- USb2O6 (C2/m), sheet, 1 layer: HSE06+D3(BJ) theoretical min. direct gap 3.790 eV
- Sc2NiAs (Amm2), (010) surface, 3.7 Å film: r²SCAN average distance from each atom to its closest neighbor 2.477 Å, extent of the slab's atomic coordinates along the surface normal 1.921 Å, shortest interatomic distance d_min 2.438 Å